DFT results

atomic hydrogen incorporated interstitially just below the (111)-oriented Pt surface, 5 H adatoms per cell (10.6 nm⁻²), the most weakly bound one moved to its preferred site between 2.15 and 4.3 Å deep while the rest remain adsorbed by BEEF-vdW on rescaled rev-vdW-DF2 geometries (remark: the same calculation in rev-vdW-DF2 missed its lab check on pure metals) -> energy with respect to surface-adsorbed H 0.82 eV
subsurface interstitial H under the Rh(100) surface, the most weakly bound atom of an adsorbed layer of 15.5 H atoms/nm² (9 per cell), with the others left on the surface, most stable site up to 2.15 Å deep by rev-vdW-DF2 (remark: this method missed its lab check on pure metals) -> energy with respect to surface-adsorbed H 0.65 eV
interstitial H in the subsurface region of the Mo/Si-terminated tetragonal MoSi2(110) surface, 5 H adatoms per cell (9.3 nm⁻²), the most weakly bound one moved to its preferred site between 2.15 and 4.3 Å deep while the rest remain adsorbed by RPBE on rescaled rev-vdW-DF2 geometries (remark: the same calculation in rev-vdW-DF2 missed its lab check on pure metals; reference state: metastable, as a structure with two adatoms bonded lies lower) -> energy with respect to surface-adsorbed H 1.26 eV
hydrogen interstitial in the subsurface region of PtSi(011) (Si-terminated), axes b < a < c, H adlayer of 10.1 atoms/nm² (8 per cell), minimum-energy site ≤ 2.37 Å deep for the most weakly bound atom, with the rest left on the surface by rev-vdW-DF2 (remark: this method missed its lab check on pure metals; reference state: metastable, as a structure with two adatoms bonded lies lower) -> energy with respect to surface-adsorbed H 1.15 eV
subsurface interstitial H under the Al-terminated γ-TiAl(110) surface, indices of the four-atom cell, the most weakly bound atom of an adsorbed layer of 10.2 H atoms/nm² (7 per cell), with the others left on the surface, most stable site up to 2.15 Å deep by rev-vdW-DF2 (remark: this method missed its lab check on pure metals) -> energy with respect to surface-adsorbed H 0.26 eV